{"formula": "(110)-oriented B2 MgPd surface", "case": "6.8 Å film", "xc": "PBEsol", "density of states within about 0.2 eV of the Fermi level [states/eV per atom]": 0.368}
{"formula": "(100)-oriented C38-type AlGeMn surface", "case": "3.9 Å film", "xc": "PBE", "work function [eV]": 4.38}
{"formula": "(110)-oriented O4SiSn surface", "sg": "I4_1/amd", "case": "11.6 Å film", "xc": "PET-OMAD-S (machine-learned potential)", "surface energy [J/m2]": 1.19}
{"formula": "S4SbV", "sg": "P-6m2", "case": "Hg substitutional on Sb, 1 in 4", "xc": "LDA", "density of states within about 0.4 eV of the Fermi level [states/eV per atom]": 0.674, "spin polarisation near the Fermi level [%]": -0.87, "largest spin moment on one atom [μB]": 0.045}